Calculated properties

Compound & Space group & Case & Method & Remark & Result \\
\hline
the aqueous cleavage of the Si-N bond of Si(CH3)3-NHSiH3 (a cluster model of SiCN) by HF with HCl & - & 3 further explicit waters, etchant at 1 mol/L, its parts already together, direct path with no adduct & r2SCAN-D4/SMD//B3LYP-D4 & this method missed its lab check; ωB97M-V's Si-N barriers are far below those from measured etch rates & overall free-energy barrier ΔG‡ (25 °C, largest climb from the reactants or any earlier minimum) 38.7 kJ mol⁻¹; log10(k$_{Eyring}$/s⁻¹) per bond at 25 °C with 1 mol/L pre-associated etchant 6.0 \\
hexagonal wurtzite AlN with 4.17% anion-site As doping & - & zero stress, Al$_{48}$N$_{46}$As$_2$ supercell, lowest-energy unconstrained polarization switching path found for 48 formula units & PBEsol & not checked against measurements & ferroelectric switching barrier 91.9 meV per formula unit \\
dimerized Si(100) (2×1) with a single H chemisorbed on every dimer atom & - & one impact of a neutral 25 eV He atom, normal incidence, aimed 0.1 Å from the highest Si atom, on a line passing 0.58 Å from an H 1.4 Å above the top and 0.10 Å from an Si at the top, slab at 0 K, at the moment of greatest force on the projectile & r2SCAN molecular dynamics & one trajectory, not a mean & force experienced by the projectile 38.1 eV/Å; projectile–Si nearest-neighbor distance 0.98 Å; depth of the impinging particle referenced to the topmost atom of the host (positive downwards) -0.82 Å; instantaneous projectile kinetic energy 4.81 eV \\
HfZrO$_4$ & Pc, #7 & $\mathrm{Ta_{Hf}}$–$\mathrm{Al_{Zr}}$ complex, polar orthorhombic phase, Hf and Zr in alternate (001) planes, charge -2, atom: Ta with 6 O at 1.98 to 2.19 Å and 1 Zr at 2.91 Å, part of the defect & PBEsol ΔSCF on r2SCAN geometries & such values missed their lab check, which had only other elements; the frozen core may make Ta's shifts 10 to 20% too large & Ta 4f binding energy minus that of tantalum substituting for hafnium in charge state +1 -2.18 eV \\